- YScO2H2 (space group P-4m2): vdW-DF2 calculated band gap Eg 3.13 eV
- monoclinic CuLaSe3Sr (space group P21/m, no. 11): DFT (PBEsol) G_VRH 25.00 GPa, aggregate Young's modulus Y (VRH) 64.14 GPa, νH 0.283, longitudinal sound velocity vl (polycrystalline) 3.873 km s⁻¹, transverse wave speed cT in a polycrystalline solid 2.131 km s⁻¹
- orthorhombic BaZrO3 (barium zirconium oxide) (space group Imma, no. 74): r2SCAN meta-GGA calculated band gap Eg 3.73 eV; vs measured: BaZrO3 (cubic perovskite, Pm-3m): band gap = 5.3 eV
- B2 NiMn (space group Pm-3m), +1.6% uniaxial strain along [110]: HSE06 hybrid DFT density of states N(E) averaged over approximately EF ± 0.2 eV 0.134 states/eV per atom, spin polarization near the Fermi level 100 %, maximum local spin moment 4.077 μ_B, total energy per atom referenced to zero strain 1.731 meV/atom, uniaxial stress σ (positive in tension) 3.232 GPa
- SrCaO2 (space group I41/amd): r2SCAN meta-GGA energy difference ΔE with respect to the R-3m phase 6.29 meV/atom
- trigonal AlAsSSi (space group P3m1, no. 156), lattice fixed to that of AlPSiS: rev-vdW-DF2 calculated band gap Eg 0.82 eV
- orthorhombic Al2As2GaP (space group Imm2, no. 44): DFT-LDA mean atomic volume 21.6 Å³ per atom
- tetragonal Co2GeNbSiTa (space group I-4, no. 82): HLE17 calculated band gap Eg 0.96 eV
- tetragonal HfRh4SiZn2 (space group P4/mmm, no. 123): HSE06 hybrid DFT mean atomic volume 13.9 Å³ per atom
- InSn2Te3 (space group C2/m): HSE06 hybrid DFT density of states N(E) averaged over approximately EF ± 0.4 eV 0.306 states/eV per atom
- tetragonal CuO2Sc (space group P-421m, no. 113): GAM (remark: doubtful) average high-frequency dielectric constant 6.729, long-wavelength index of refraction (isotropic average) 2.594
- tetragonal AsBe4Na4P3 (space group I4mm, no. 107): r2SCAN+D4 mean atomic volume 15.9 Å³ per atom